Compound & Symmetry & Theory & Average nearest-neighbor distance at the 6-coordinate Sc site [Å] \\
\hline
Ge2BiSc3Te8 & Pm & r2SCAN+rVV10 & 2.948 \\
monoclinic SbSc$_3$Se$_2$Te$_4$ & Pm, No. 6 & r2SCAN+D3(BJ) & 2.849 \\
ScGaAl2N4 & C2/m & HSE & 2.177 \\
monoclinic Na$_2$ScTe$_4$Y & P2/m, No. 10 & GGA-PBEsol & 2.943 \\
monoclinic AlN$_2$Sc & C2/m, No. 12 & r²SCAN & 2.192 \\
monoclinic PSN (Pb$_2$ScNbO$_6$) & C2/m, No. 12 & r²SCAN & 2.115 \\
monoclinic Sc$_4$SnTe$_4$ & C2/m, No. 12 & r²SCAN & 2.943 \\